Relaxed structures from a DFT study of the etch step (*O)Si(OH)3 + H2O(g) + NH3(g) → *OH + NH3(g) + Si(OH)4(g) (H2O breaking the last Si-O back bond, with NH3 as the proton's relay; once the site has reacted with 1 H2O) on α-quartz SiO2(0001) with 9.7 geminal silanols per nm²

They can include metastable forms, forms that only their symmetry keeps from distorting, and reference structures, such as a clean host or a free molecule. Many lattices were held, and may come from another functional. Learned potentials proposed many of the starting structures, and made any amorphous part.

A slab (35 H, 1 N, 86 O and 35 Si atoms), relaxed in r2SCAN+rVV10 with the first 56 atoms held:
157
Lattice="12.8783 0 0 -6.4392 11.153 0 0 0 27.5" pbc="T T F"
O 4.898 0.035 6
H 0.004 0.703 6.009
O 0.299 1.628 6
H 8.283 2.296 6.009
O 8.578 3.221 6
H 3.683 3.89 6.009
O 3.978 4.815 6
H -0.916 5.483 6.009
O -0.621 6.408 6
H 7.363 7.076 6.009
O 7.658 8.001 6
H 2.764 8.669 6.009
O 3.058 9.595 6
H -1.836 10.263 6.009
H 6.634 0.006 6.192
H 2.035 1.599 6.192
H 10.314 3.192 6.192
H 5.714 4.786 6.192
H 1.115 6.379 6.192
H -3.484 7.972 6.192
H 4.794 9.565 6.192
O 7.541 0.274 6.441
O 2.942 1.867 6.441
O -1.658 3.46 6.441
O 6.621 5.053 6.441
O 2.022 6.647 6.441
O -2.578 8.24 6.441
O 5.701 9.833 6.441
Si 4.106 0.968 7.098
Si -0.493 2.562 7.098
Si 7.786 4.155 7.098
Si 3.187 5.748 7.098
Si -1.413 7.341 7.098
Si 6.866 8.935 7.098
Si 2.267 10.528 7.098
O 9.677 0.513 7.697
O 5.077 2.107 7.697
O 0.478 3.7 7.697
O 8.757 5.293 7.697
O 4.157 6.887 7.697
O -0.442 8.48 7.697
O -5.042 10.073 7.697
O -0.869 1.538 8.291
O 7.41 3.131 8.291
O 2.81 4.724 8.291
O -1.789 6.317 8.291
O 6.49 7.911 8.291
O 1.891 9.504 8.291
O -2.709 11.097 8.291
Si 10.744 0.739 8.89
Si 6.144 2.333 8.89
Si 1.545 3.926 8.89
Si -3.054 5.519 8.89
Si 5.225 7.113 8.89
Si 0.625 8.706 8.89
Si -3.974 10.299 8.89
O 6.634 0.913 9.473
O 2.048 2.524 9.514
O 10.314 4.103 9.482
O 5.696 5.691 9.484
O 1.073 7.287 9.503
O -3.499 8.88 9.482
O 4.798 10.469 9.465
O 10.052 1.565 10.086
O 5.467 3.158 10.101
O 0.844 4.767 10.086
O 9.148 6.367 10.099
O 4.512 7.936 10.077
O -0.062 9.546 10.091
O -4.636 11.143 10.1
Si 1.759 1.481 10.719
Si 10.011 3.06 10.68
Si 5.41 4.657 10.691
Si 0.804 6.252 10.717
Si -3.76 7.863 10.71
Si 4.458 9.436 10.659
Si -0.11 11.042 10.684
O 4.87 0.129 11.327
O 0.283 1.704 11.335
O 8.531 3.278 11.288
O 2.981 9.689 11.257
O 3.95 4.843 11.353
O -0.628 6.467 11.442
O 7.682 8.121 11.412
O 7.43 0.12 11.848
O -1.759 3.266 11.836
O 6.543 4.904 11.821
O 1.964 6.482 11.821
O -2.609 8.124 11.82
O 5.537 9.627 11.837
O 2.873 1.683 11.885
Si 7.86 4.205 12.428
Si 2.33 10.594 12.428
Si 4.183 0.978 12.519
Si -0.435 2.599 12.472
Si 3.248 5.77 12.478
Si -1.344 7.423 12.543
Si 6.88 9.03 12.49
O 9.829 0.556 12.913
O 8.954 5.288 12.912
O 0.6 3.727 12.971
O 4.334 6.852 12.98
O -5.128 10.293 12.999
H -4.156 10.262 13.021
O 5.231 2.045 13.121
O -0.268 8.491 13.09
O 7.455 3.346 13.729
O 1.987 9.702 13.728
O -2.696 11.111 13.7
O -0.841 1.709 13.764
O 2.797 4.931 13.781
O -1.882 6.621 13.842
O 6.47 8.155 13.789
Si 10.739 0.861 14.222
Si -3.039 5.565 14.246
Si 6.253 2.439 14.318
Si 1.509 4.079 14.269
Si 5.258 7.2 14.26
Si 0.738 8.849 14.317
O -2.164 4.332 14.833
H -5.156 10.984 14.754
O 4.903 10.698 14.943
O 7.053 1.217 15.019
O 2.159 2.825 15.029
O 6.039 5.965 14.956
O 1.483 7.571 14.988
H 4.426 9.852 15
H 10.304 3.474 15.086
H 1.045 6.703 15.148
H 6.724 0.294 15.162
H 8.899 1.614 15.247
O 9.86 1.801 15.234
H -0.362 4.847 15.195
O 0.596 5.044 15.232
H 5.658 5.075 15.153
H 7.85 6.07 15.158
H 1.725 1.991 15.285
H 3.341 7.806 15.277
O 4.301 8.014 15.323
Si -3.013 11.003 15.321
O 5.457 3.422 15.362
O 8.806 6.123 15.378
O -0.025 9.8 15.382
O 1.816 0.156 15.505
H -1.013 9.613 15.615
H 4.625 3.025 15.675
O -2.499 9.62 15.887
O 4.199 1.105 16.065
H 6.188 10.047 16.583
H 4.833 0.807 16.724
H -3.393 8.825 16.728
H -4.079 7.271 16.759
H 5.472 8.729 16.815
O 6.216 9.257 17.142
H 7.814 8.566 17.218
N -4.101 8.169 17.264
H -3.828 8.042 18.232

A slab (35 H, 1 N, 86 O and 35 Si atoms), relaxed in r2SCAN+rVV10 with the first 56 atoms held:
157
Lattice="12.8783 0 0 -6.4392 11.153 0 0 0 27.5" pbc="T T F"
O 4.898 0.035 6
H 0.004 0.703 6.009
O 0.299 1.628 6
H 8.283 2.296 6.009
O 8.578 3.221 6
H 3.683 3.89 6.009
O 3.978 4.815 6
H -0.916 5.483 6.009
O -0.621 6.408 6
H 7.363 7.076 6.009
O 7.658 8.001 6
H 2.764 8.669 6.009
O 3.058 9.595 6
H -1.836 10.263 6.009
H 6.634 0.006 6.192
H 2.035 1.599 6.192
H 10.314 3.192 6.192
H 5.714 4.786 6.192
H 1.115 6.379 6.192
H -3.484 7.972 6.192
H 4.794 9.565 6.192
O 7.541 0.274 6.441
O 2.942 1.867 6.441
O -1.658 3.46 6.441
O 6.621 5.053 6.441
O 2.022 6.647 6.441
O -2.578 8.24 6.441
O 5.701 9.833 6.441
Si 4.106 0.968 7.098
Si -0.493 2.562 7.098
Si 7.786 4.155 7.098
Si 3.187 5.748 7.098
Si -1.413 7.341 7.098
Si 6.866 8.935 7.098
Si 2.267 10.528 7.098
O 9.677 0.513 7.697
O 5.077 2.107 7.697
O 0.478 3.7 7.697
O 8.757 5.293 7.697
O 4.157 6.887 7.697
O -0.442 8.48 7.697
O -5.042 10.073 7.697
O -0.869 1.538 8.291
O 7.41 3.131 8.291
O 2.81 4.724 8.291
O -1.789 6.317 8.291
O 6.49 7.911 8.291
O 1.891 9.504 8.291
O -2.709 11.097 8.291
Si 10.744 0.739 8.89
Si 6.144 2.333 8.89
Si 1.545 3.926 8.89
Si -3.054 5.519 8.89
Si 5.225 7.113 8.89
Si 0.625 8.706 8.89
Si -3.974 10.299 8.89
O 6.628 0.913 9.477
O 2.041 2.528 9.527
O 10.314 4.101 9.476
O 5.703 5.697 9.488
O 1.076 7.288 9.506
O -3.5 8.884 9.486
O 4.802 10.47 9.466
O 10.05 1.562 10.084
O 5.469 3.164 10.095
O 0.852 4.766 10.089
O 9.148 6.377 10.097
O 4.485 7.929 10.062
O -0.06 9.546 10.089
O -4.634 11.149 10.099
Si 4.43 9.425 10.642
Si 1.801 1.481 10.729
Si 10.018 3.059 10.674
Si 5.423 4.658 10.695
Si 0.822 6.252 10.724
Si -3.742 7.873 10.726
Si -0.115 11.04 10.69
O 2.957 9.696 11.23
O 4.87 0.114 11.34
O 8.551 3.281 11.301
O 0.335 1.634 11.423
O 3.968 4.842 11.364
O 7.714 8.161 11.45
O -0.601 6.455 11.464
O -1.723 3.257 11.802
O 6.564 4.912 11.814
O 1.991 6.481 11.82
O -2.572 8.111 11.812
O 5.5 9.581 11.831
O 7.427 0.124 11.852
O 2.899 1.673 11.9
Si 7.881 4.222 12.43
Si 2.329 10.596 12.42
Si 4.219 0.98 12.545
Si -0.426 2.604 12.488
Si 3.266 5.765 12.491
Si 6.853 9.031 12.508
Si -1.318 7.423 12.555
H 0.795 0.014 12.694
O 9.839 0.556 12.891
O 8.977 5.309 12.902
O 5.284 2.096 13.047
O 0.601 3.737 12.975
O 4.353 6.841 13.005
O -5.24 10.356 13.038
O -0.241 8.488 13.102
O 7.484 3.376 13.742
O 2.017 9.695 13.719
O 3.873 0.043 13.794
O -0.844 1.701 13.767
O 2.808 4.914 13.785
O 6.5 8.136 13.806
O -1.861 6.624 13.856
Si 10.727 0.851 14.22
Si -3.019 5.565 14.243
Si 6.277 2.444 14.284
Si 1.522 4.063 14.276
Si 5.283 7.185 14.284
Si 0.77 8.848 14.326
H -5.041 10.859 14.732
O -2.149 4.314 14.804
O 4.903 10.689 14.924
O 7.07 1.202 14.955
O 2.155 2.78 14.998
O 6.057 5.942 14.973
O 1.523 7.562 14.981
H 4.426 9.845 15.012
H 6.737 0.284 15.133
H 10.304 3.47 15.075
H 8.881 1.602 15.227
O 9.844 1.785 15.227
H -0.337 4.833 15.214
H 5.67 5.055 15.172
H 7.873 6.045 15.18
H 1.079 6.703 15.157
H 1.718 1.954 15.269
O 0.622 5.021 15.254
H 3.375 7.8 15.304
O 4.335 8.007 15.347
O 5.47 3.384 15.357
O 8.832 6.105 15.387
O 0.029 9.797 15.4
Si -2.957 11.019 15.369
O 1.854 0.089 15.511
H 4.692 2.928 15.729
H -0.97 9.626 15.652
O -2.408 9.646 15.942
O 4.168 1.128 16.199
H 6.35 10.066 16.568
H -3.29 8.827 16.747
H -3.993 7.269 16.754
H 5.554 8.788 16.803
H 4.762 0.822 16.891
O 6.323 9.279 17.13
H 7.916 8.56 17.235
N -4.003 8.158 17.274
H -3.73 8.01 18.239

A slab (35 H, 1 N, 86 O and 35 Si atoms), relaxed in r2SCAN+rVV10 with the first 56 atoms held:
157
Lattice="12.8783 0 0 -6.4392 11.153 0 0 0 27.5" pbc="T T F"
O 4.898 0.035 6
H 0.004 0.703 6.009
O 0.299 1.628 6
H 8.283 2.296 6.009
O 8.578 3.221 6
H 3.683 3.89 6.009
O 3.978 4.815 6
H -0.916 5.483 6.009
O -0.621 6.408 6
H 7.363 7.076 6.009
O 7.658 8.001 6
H 2.764 8.669 6.009
O 3.058 9.595 6
H -1.836 10.263 6.009
H 6.634 0.006 6.192
H 2.035 1.599 6.192
H 10.314 3.192 6.192
H 5.714 4.786 6.192
H 1.115 6.379 6.192
H -3.484 7.972 6.192
H 4.794 9.565 6.192
O 7.541 0.274 6.441
O 2.942 1.867 6.441
O -1.658 3.46 6.441
O 6.621 5.053 6.441
O 2.022 6.647 6.441
O -2.578 8.24 6.441
O 5.701 9.833 6.441
Si 4.106 0.968 7.098
Si -0.493 2.562 7.098
Si 7.786 4.155 7.098
Si 3.187 5.748 7.098
Si -1.413 7.341 7.098
Si 6.866 8.935 7.098
Si 2.267 10.528 7.098
O 9.677 0.513 7.697
O 5.077 2.107 7.697
O 0.478 3.7 7.697
O 8.757 5.293 7.697
O 4.157 6.887 7.697
O -0.442 8.48 7.697
O -5.042 10.073 7.697
O -0.869 1.538 8.291
O 7.41 3.131 8.291
O 2.81 4.724 8.291
O -1.789 6.317 8.291
O 6.49 7.911 8.291
O 1.891 9.504 8.291
O -2.709 11.097 8.291
Si 10.744 0.739 8.89
Si 6.144 2.333 8.89
Si 1.545 3.926 8.89
Si -3.054 5.519 8.89
Si 5.225 7.113 8.89
Si 0.625 8.706 8.89
Si -3.974 10.299 8.89
O 6.602 0.91 9.488
O 2.051 2.531 9.525
O 10.329 4.101 9.467
O 5.687 5.689 9.48
O 1.085 7.297 9.522
O -3.499 8.879 9.477
O 4.802 10.471 9.465
O 10.04 1.563 10.08
O 5.472 3.166 10.098
O 0.845 4.772 10.084
O 9.148 6.365 10.097
O 4.511 7.933 10.077
O -0.072 9.545 10.09
O -4.632 11.15 10.094
Si 1.777 1.478 10.73
Si 10.01 3.062 10.66
Si 5.417 4.66 10.693
Si 0.815 6.252 10.727
Si -3.764 7.867 10.71
Si 4.47 9.434 10.658
Si -0.125 11.035 10.702
O 0.299 1.703 11.345
O 8.532 3.311 11.258
O 2.992 9.687 11.254
O 4.876 0.101 11.404
O 3.964 4.83 11.377
O 7.667 8.11 11.39
O -0.609 6.47 11.464
O 7.442 0.123 11.837
O -1.771 3.255 11.827
O 6.556 4.938 11.811
O 1.971 6.455 11.846
O -2.601 8.113 11.807
O 5.549 9.618 11.833
O 2.89 1.703 11.894
Si 7.894 4.261 12.393
Si 2.341 10.601 12.416
Si 4.225 1.057 12.538
Si -0.446 2.595 12.46
Si 3.255 5.745 12.502
Si -1.335 7.446 12.541
Si 6.911 9.041 12.486
O 9.836 0.569 12.895
O 8.993 5.344 12.868
O -4.991 10.233 12.923
O 5.317 2.188 12.966
O 0.558 3.758 12.953
O 4.327 6.824 13.028
O -0.266 8.523 13.09
O 7.527 3.421 13.721
O 2.003 9.716 13.722
O -0.838 1.713 13.761
O 2.787 4.878 13.799
O 6.478 8.167 13.791
O 3.91 0.267 13.905
O -1.864 6.662 13.861
H -5.029 10.533 13.854
Si 10.733 0.872 14.211
Si 6.315 2.481 14.217
Si -3.028 5.599 14.222
Si 1.429 4.125 14.253
Si 5.272 7.219 14.277
Si 0.741 8.888 14.315
O -2.167 4.357 14.814
O 7.067 1.217 14.883
O 4.885 10.715 14.947
O 1.791 2.75 15.04
O 6.053 5.986 14.99
O 1.473 7.614 15.01
H 4.407 9.869 15.004
H 6.729 0.302 15.075
H 10.299 3.495 15.052
H 1.021 6.75 15.149
H 8.891 1.642 15.203
O 9.853 1.826 15.211
H -0.402 4.921 15.197
O 0.556 5.13 15.202
H 5.672 5.099 15.175
H 7.853 6.085 15.15
H 1.359 0.898 15.27
O 5.511 3.376 15.334
H 3.353 7.835 15.284
O 4.313 8.031 15.341
O 1.742 0.015 15.431
Si 3.396 0.037 15.421
O 8.813 6.158 15.351
O 0.004 9.866 15.372
H 2.517 2.711 15.68
H -0.969 9.763 15.674
H 4.837 2.839 15.793
O -2.429 9.918 16.112
O 3.842 1.434 16.268
H 6.318 10.026 16.423
H -4.001 7.373 16.613
H 5.523 8.789 16.806
H -3.345 8.947 16.786
O 6.296 9.308 17.074
H 4.136 1.206 17.156
N -4.048 8.223 17.202
H 7.858 8.608 17.16
H -3.81 7.997 18.161
